Calculated properties

DFT-PBEsol run on MgIn2Ga (space group F222) (remark: doubtful: the cell and its end members may not have kept one structure) finished: ΔH_mix relative to In3Ga (I4/mmm) and Mg3Ga (I4/mmm) = -49.20 meV per atom